DFT results

DFT (LDA) predicts that w-BN (P63mc) has a lowest optical phonon frequency at Γ (imaginary shown as negative) of 476.4 1/cm and a mean high-frequency relative permittivity of 4.578. As measured, BN (cubic) has an electronic permittivity of 4.5 (polycrystal, 298 K, hot-pressed compact of crystallites, infrared reflectivity oscillator analysis).
DFT-PBE predicts that ScCo6Ge6 (#191) has a lattice parameter a of 5.054 Å and a lattice parameter c of 7.770 Å. Experimentally, it has a = 5.056, c = 7.799 Å (HfFe6Ge6 type).
DFT-PBE predicts that Mn2Cu9Bi3 (#38) has a maximum atom-resolved spin moment of 3.750 Bohr magnetons.
DFT-PBEsol gives GaInAsSb (#12) a shortest center-to-vertex distance in the Ga coordination polyhedron of 2.818 Å and a distance from Ga to its farthest first-shell neighbor of 3.084 Å.
DFT (LDA) predicts that Bi4PO4Br (#12) (remark: doubtful: the gap is so narrow that the bands may be inverted) has an average electron effective mass of 0.14 m0.
PET-OMat-S (machine-learned potential) predicts that Pt3CoGe2Si2 (#6) has a ΔHf of -0.5 eV atom⁻¹.
revPBE gives MnCo3 (#123) (-2% equibiaxial strain in (001)) a cell volume per atom of 12 Å³/atom.
DFT-PBE gives HfSi3O8 (#10) a hole effective mass (harmonic mean over directions) of 1.654 m0.